{"compound": "Y6AsSe5", "space_group": "C2/m", "method": "r²SCAN", "absorptive part of the interband relative permittivity at 0.5 eV": 76, "absorptive part of the interband relative permittivity at 0.75 eV": 15, "absorptive part of the interband relative permittivity at 1 eV": 5.6, "absorptive part of the interband relative permittivity at 1.25 eV": 3.1, "absorptive part of the interband relative permittivity at 1.5 eV": 2.2, "absorptive part of the interband relative permittivity at 2 eV": 1.6}
{"compound": "Sr₂Pt₅Si₃", "space_group": "Ibam", "method": "r²SCAN", "absorptive part of the interband relative permittivity at 3 eV": 9.1, "absorptive part of the interband relative permittivity at 5 eV": 5.3}
{"compound": "Zr3MoRh2", "space_group": "P-3m1", "method": "r²SCAN", "absorptive part of the interband relative permittivity at 3 eV": 21, "absorptive part of the interband relative permittivity at 5 eV": 14}
{"compound": "TaZn₃Ga₃", "space_group": "R-3m", "method": "r²SCAN", "absorptive part of the interband relative permittivity at 3 eV": 22, "absorptive part of the interband relative permittivity at 5 eV": 11}
{"compound": "Sc3AsSe2", "space_group": "Immm", "method": "r²SCAN", "absorptive part of the interband relative permittivity at 3 eV": 5.6, "absorptive part of the interband relative permittivity at 5 eV": 8.8}
{"compound": "La2ZnO2", "space_group": "I4/mmm", "method": "r²SCAN", "absorptive part of the interband relative permittivity at 3 eV": 3.6, "absorptive part of the interband relative permittivity at 5 eV": 4.0}
{"compound": "AgIn₃Bi₂", "space_group": "Cmcm", "method": "r²SCAN+rVV10", "absorptive part of the interband relative permittivity at 0.5 eV": 87, "absorptive part of the interband relative permittivity at 0.75 eV": 73, "absorptive part of the interband relative permittivity at 1 eV": 65, "absorptive part of the interband relative permittivity at 1.25 eV": 60, "absorptive part of the interband relative permittivity at 1.5 eV": 54, "absorptive part of the interband relative permittivity at 2 eV": 35}
{"compound": "Mo₄Rh₅Zn", "space_group": "P4/mmm", "method": "r²SCAN", "absorptive part of the interband relative permittivity at 3 eV": 26, "absorptive part of the interband relative permittivity at 5 eV": 9.6}
{"compound": "ScPTe", "space_group": "Pmm2", "method": "r²SCAN+rVV10", "absorptive part of the interband relative permittivity at 3 eV": 11, "absorptive part of the interband relative permittivity at 5 eV": 8.4}
{"compound": "Au₃In₂Ga₂", "space_group": "C2/m", "method": "r²SCAN", "absorptive part of the interband relative permittivity at 3 eV": 11, "absorptive part of the interband relative permittivity at 5 eV": 3.5}
{"compound": "V6CoSi", "space_group": "Pm-3", "method": "r²SCAN", "absorptive part of the interband relative permittivity at 3 eV": 18, "absorptive part of the interband relative permittivity at 5 eV": 11}
{"compound": "Ag8In4Ga", "space_group": "Pmm2", "method": "r²SCAN", "absorptive part of the interband relative permittivity at 3 eV": 6.3, "absorptive part of the interband relative permittivity at 5 eV": 2.9}
{"compound": "Pd₄Te", "space_group": "Fdd2", "method": "r²SCAN", "absorptive part of the interband relative permittivity at 0.5 eV": 77, "absorptive part of the interband relative permittivity at 0.75 eV": 59, "absorptive part of the interband relative permittivity at 1 eV": 45, "absorptive part of the interband relative permittivity at 1.25 eV": 31, "absorptive part of the interband relative permittivity at 1.5 eV": 24, "absorptive part of the interband relative permittivity at 2 eV": 21}
{"compound": "Bi2Cu2InO4Se2", "space_group": "I4/mmm", "method": "r²SCAN+rVV10", "absorptive part of the interband relative permittivity at 0.5 eV": 15, "absorptive part of the interband relative permittivity at 0.75 eV": 7.1, "absorptive part of the interband relative permittivity at 1 eV": 0.40, "absorptive part of the interband relative permittivity at 1.25 eV": 0.44, "absorptive part of the interband relative permittivity at 1.5 eV": 0.25, "absorptive part of the interband relative permittivity at 2 eV": 1.6}
{"compound": "TaRhAu", "space_group": "Imm2", "method": "r²SCAN", "absorptive part of the interband relative permittivity at 0.5 eV": 18, "absorptive part of the interband relative permittivity at 0.75 eV": 23, "absorptive part of the interband relative permittivity at 1 eV": 27, "absorptive part of the interband relative permittivity at 1.25 eV": 15, "absorptive part of the interband relative permittivity at 1.5 eV": 15, "absorptive part of the interband relative permittivity at 2 eV": 14}
{"compound": "Fe₂TiIn", "space_group": "P4/mmm", "method": "r²SCAN", "absorptive part of the interband relative permittivity at 3 eV": 13, "absorptive part of the interband relative permittivity at 5 eV": 5.6}
{"compound": "Sr₃In₉Ge₂", "space_group": "Immm", "method": "r²SCAN", "absorptive part of the interband relative permittivity at 0.5 eV": 119, "absorptive part of the interband relative permittivity at 0.75 eV": 68, "absorptive part of the interband relative permittivity at 1 eV": 42, "absorptive part of the interband relative permittivity at 1.25 eV": 37, "absorptive part of the interband relative permittivity at 1.5 eV": 28, "absorptive part of the interband relative permittivity at 2 eV": 23}
{"compound": "Y₄Ir₂Zn", "space_group": "R-3m", "method": "r²SCAN", "absorptive part of the interband relative permittivity at 0.5 eV": 51, "absorptive part of the interband relative permittivity at 0.75 eV": 28, "absorptive part of the interband relative permittivity at 1 eV": 20, "absorptive part of the interband relative permittivity at 1.25 eV": 17, "absorptive part of the interband relative permittivity at 1.5 eV": 16, "absorptive part of the interband relative permittivity at 2 eV": 12}
{"compound": "KSn₂", "space_group": "P6₃/mmc", "method": "r²SCAN", "absorptive part of the interband relative permittivity at 0.5 eV": 75, "absorptive part of the interband relative permittivity at 0.75 eV": 60, "absorptive part of the interband relative permittivity at 1 eV": 36, "absorptive part of the interband relative permittivity at 1.25 eV": 27, "absorptive part of the interband relative permittivity at 1.5 eV": 20, "absorptive part of the interband relative permittivity at 2 eV": 13}
{"compound": "BaNi2Sn2", "space_group": "C2/m", "method": "r²SCAN", "absorptive part of the interband relative permittivity at 0.5 eV": 39, "absorptive part of the interband relative permittivity at 0.75 eV": 30, "absorptive part of the interband relative permittivity at 1 eV": 26, "absorptive part of the interband relative permittivity at 1.25 eV": 29, "absorptive part of the interband relative permittivity at 1.5 eV": 23, "absorptive part of the interband relative permittivity at 2 eV": 11}
{"compound": "FePt₆Au", "space_group": "P4/mmm", "method": "r²SCAN", "absorptive part of the interband relative permittivity at 0.5 eV": 88, "absorptive part of the interband relative permittivity at 0.75 eV": 72, "absorptive part of the interband relative permittivity at 1 eV": 65, "absorptive part of the interband relative permittivity at 1.25 eV": 53, "absorptive part of the interband relative permittivity at 1.5 eV": 41, "absorptive part of the interband relative permittivity at 2 eV": 26}
{"compound": "MgHf₂Nb", "space_group": "P4/mmm", "method": "r²SCAN", "absorptive part of the interband relative permittivity at 3 eV": 15, "absorptive part of the interband relative permittivity at 5 eV": 11}
{"compound": "La₃AlC₃", "space_group": "Pmma", "method": "r²SCAN+rVV10", "absorptive part of the interband relative permittivity at 0.5 eV": 26, "absorptive part of the interband relative permittivity at 0.75 eV": 21, "absorptive part of the interband relative permittivity at 1 eV": 17, "absorptive part of the interband relative permittivity at 1.25 eV": 15, "absorptive part of the interband relative permittivity at 1.5 eV": 15, "absorptive part of the interband relative permittivity at 2 eV": 12}
{"compound": "Zr₃Pt", "space_group": "Pm-3n", "method": "r²SCAN", "absorptive part of the interband relative permittivity at 0.5 eV": 101, "absorptive part of the interband relative permittivity at 0.75 eV": 66, "absorptive part of the interband relative permittivity at 1 eV": 38, "absorptive part of the interband relative permittivity at 1.25 eV": 45, "absorptive part of the interband relative permittivity at 1.5 eV": 34, "absorptive part of the interband relative permittivity at 2 eV": 30}
{"compound": "V₆NiSb", "space_group": "Pm-3", "method": "r²SCAN", "absorptive part of the interband relative permittivity at 3 eV": 19, "absorptive part of the interband relative permittivity at 5 eV": 9.2}
{"compound": "Pd₂PtAg₂", "space_group": "R-3m", "method": "r²SCAN", "absorptive part of the interband relative permittivity at 3 eV": 9.1, "absorptive part of the interband relative permittivity at 5 eV": 4.1}
{"compound": "Ca₂Pd₄ZnSn₃", "space_group": "P-4m2", "method": "r²SCAN", "absorptive part of the interband relative permittivity at 3 eV": 5.3, "absorptive part of the interband relative permittivity at 5 eV": 6.0}
{"compound": "Zr₂Ti₅Ni₂Al", "space_group": "P4/mbm", "method": "r²SCAN", "absorptive part of the interband relative permittivity at 0.5 eV": 64, "absorptive part of the interband relative permittivity at 0.75 eV": 55, "absorptive part of the interband relative permittivity at 1 eV": 42, "absorptive part of the interband relative permittivity at 1.25 eV": 35, "absorptive part of the interband relative permittivity at 1.5 eV": 30, "absorptive part of the interband relative permittivity at 2 eV": 26}
{"compound": "Bi₃Se₄", "space_group": "R-3m", "method": "r²SCAN+rVV10", "absorptive part of the interband relative permittivity at 3 eV": 31, "absorptive part of the interband relative permittivity at 5 eV": 3.3}
{"compound": "ZrPd₆Cu", "space_group": "P4/mmm", "method": "r²SCAN", "absorptive part of the interband relative permittivity at 0.5 eV": 43, "absorptive part of the interband relative permittivity at 0.75 eV": 35, "absorptive part of the interband relative permittivity at 1 eV": 44, "absorptive part of the interband relative permittivity at 1.25 eV": 27, "absorptive part of the interband relative permittivity at 1.5 eV": 19, "absorptive part of the interband relative permittivity at 2 eV": 28}
{"compound": "ScTe₅", "space_group": "Cmcm", "method": "r²SCAN+rVV10", "absorptive part of the interband relative permittivity at 3 eV": 6.1, "absorptive part of the interband relative permittivity at 5 eV": 6.1}
{"compound": "Sr3CaAl8", "space_group": "R3m", "method": "r²SCAN", "absorptive part of the interband relative permittivity at 0.5 eV": 79, "absorptive part of the interband relative permittivity at 0.75 eV": 39, "absorptive part of the interband relative permittivity at 1 eV": 28, "absorptive part of the interband relative permittivity at 1.25 eV": 17, "absorptive part of the interband relative permittivity at 1.5 eV": 25, "absorptive part of the interband relative permittivity at 2 eV": 15}